DFT results

* KGe3P3 (Pmc21), +1.2% biaxial strain in the (001) plane: DFT-LDA lattice parameter along the a axis 3.657 Å, cell parameter along the b axis 9.022 Å, c-axis length 10.29 Å, density ρ 3.422 g/cm³, mean nearest-neighbour distance 2.461 Å, shortest Ge–neighbor distance in the first coordination shell 2.307 Å
* IrSnO4 (Cmmm), +2% biaxial strain in the (100) plane: GGA-PBE lattice parameter along the a axis 6.593 Å, cell parameter along the b axis 6.795 Å, c-axis length 3.296 Å, density ρ 8.433 g/cm³, mean nearest-neighbour distance 2.036 Å, shortest Ir–neighbor distance in the first coordination shell 2.005 Å
* CoPd2NiGe4 (Pm), ε_biax = +1% in the (001) plane: GGA-PBEsol lattice parameter along the a axis 5.615 Å, cell parameter along the b axis 3.458 Å, c-axis length 5.990 Å, density ρ 8.867 g/cm³, mean nearest-neighbour distance 2.398 Å, shortest Co–neighbor distance in the first coordination shell 2.387 Å
* AlNi (R-3m), +3% biaxial strain in the (0001) plane: GGA-PBEsol lattice parameter along the a axis 2.782 Å, c-axis length 11.40 Å, density ρ 5.585 g/cm³, mean nearest-neighbour distance 2.488 Å, shortest Al–neighbor distance in the first coordination shell 2.488 Å, largest Al–ligand distance in the first coordination shell 2.782 Å; vs experimental value: unstrained AlNi (B2, Pm-3m): density 5.9 g/cm³ (approximate)